Simulation summary

TiFe2In (P4/mmm) / hybrid DFT (HSE06) (remark: doubtful) / DOS near E_F (about ±0.2 eV): 0.339 states/eV per atom / spin polarization ratio near the Fermi energy: -40.39 % / maximum site-projected spin moment: 2.935 μ_B
Ru4CoNi3 (#44), under 10 GPa pressure / DFT (PBEsol) / DOS near E_F (about ±0.2 eV): 1.124 states/eV per atom / spin polarization ratio near the Fermi energy: -4.82 % / maximum site-projected spin moment: 0.891 μ_B
L10 FeNi, under 4 GPa pressure / DFT (PBEsol) / DOS near E_F (about ±0.2 eV): 0.634 states/eV per atom / ⟨v_F⟩: 4.481 10⁵ m/s / spin polarization ratio near the Fermi energy: -23.59 % / maximum site-projected spin moment: 2.468 μ_B [observed: Fe0.5Ni0.5 (alloy, Fm-3m) at ambient pressure: ordered moment 2.54 μB (single crystal, for Fe, 300 K, disordered, neutron scattering)]
Al3Mo2Cu (#123) / DFT-LDA / DOS near E_F (about ±0.2 eV): 0.544 states/eV per atom
TiCoGa2 (#63) / vdW-DF2 / DOS near E_F (about ±0.2 eV): 0.645 states/eV per atom
Ge2Te3 (P-31m), +0.5% uniaxial strain along [0001] / rev-vdW-DF2 / DOS near E_F (about ±0.2 eV): 0.441 states/eV per atom / strain energy per atom: 0.046 meV per atom / applied uniaxial stress (σ > 0 for tension): 0.140 GPa
YPd (#63) / LDA (VWN) / DOS near E_F (about ±0.2 eV): 0.663 states/eV per atom / ⟨v_F⟩: 4.847 10⁵ m/s
V4GaPb (#123) / DFT (r2SCAN) / DOS near E_F (about ±0.2 eV): 0.591 states/eV per atom
Sr2Pd3CuBi4 (#115) / r2SCAN+rVV10 / DOS near E_F (about ±0.2 eV): 0.423 states/eV per atom
Bi5As4Te (Immm) / rSCAN / DOS near E_F (about ±0.2 eV): 0.357 states/eV per atom
UCu2As2 (#164) / LDA+U / DOS near E_F (about ±0.2 eV): 1.188 states/eV per atom / spin polarization ratio near the Fermi energy: 99.28 % / maximum site-projected spin moment: 1.942 μ_B
Li7Au2 (#162) / HSE12s / DOS near E_F (about ±0.2 eV): 0.292 states/eV per atom
TaW5Nb (#42) / DFT (r2SCAN) / DOS near E_F (about ±0.2 eV): 0.395 states/eV per atom
NbMoCu3Al3 (#25) / SCAN / DOS near E_F (about ±0.2 eV): 0.533 states/eV per atom
TiNb2Ge2 (#127), with the lattice vectors of TiNb2Si2 / DFT (r2SCAN) / DOS near E_F (about ±0.2 eV): 0.284 states/eV per atom
Ta2NbRe4 (#12) / DFT (r2SCAN) / DOS near E_F (about ±0.2 eV): 0.564 states/eV per atom / Voigt–Reuss–Hill shear modulus: 147.4 GPa / E_Hill: 380.0 GPa / Voigt-Reuss-Hill Poisson ratio ν_VRH: 0.289 / isotropic aggregate V_P: 5.280 km/s / transverse acoustic velocity v_T in polycrystalline form: 2.878 km/s
Ti2V2C3 (#160), (0001) biaxial strain, ε = +1% / MN15-L / DOS near E_F (about ±0.2 eV): 0.398 states/eV per atom
CaOsPtSi2 (#119) / r2SCAN+rVV10 / DOS near E_F (about ±0.2 eV): 0.282 states/eV per atom
Ti4InC2O (#187) / DFT (r2SCAN) / DOS near E_F (about ±0.2 eV): 0.362 states/eV per atom / Voigt–Reuss–Hill shear modulus: 125.6 GPa / E_Hill: 304.0 GPa / second-order elastic constant C11: 372.9 GPa / second-order elastic constant C12: 86.27 GPa / second-order elastic constant C13: 79.32 GPa
Pd3SeS5 (#146), under biaxial strain of +2% in the (0001) plane, other dimensions fixed / HSE06+D3(BJ) / DOS near E_F (about ±0.2 eV): 0.184 states/eV per atom
Cd3LaZr2 (#123) / DFT (PBEsol) / DOS near E_F (about ±0.2 eV): 0.990 states/eV per atom
MnP-type vanadium monosulfide, under uniaxial strain of +1.6% in the [100] direction / DFT-LDA / DOS near E_F (about ±0.2 eV): 0.965 states/eV per atom
Cr3Si-type V3Pt, uniaxially strained by -3% along [111], zero transverse strain / DFT (PBEsol) / DOS near E_F (about ±0.2 eV): 1.373 states/eV per atom / strain energy per atom: 14.38 meV per atom / applied uniaxial stress (σ > 0 for tension): -11.50 GPa
Sr2ErPt4Al3 (#115) / DFT (PBEsol) / DOS near E_F (about ±0.2 eV): 0.911 states/eV per atom / spin polarization ratio near the Fermi energy: -40.89 % / maximum site-projected spin moment: 2.550 μ_B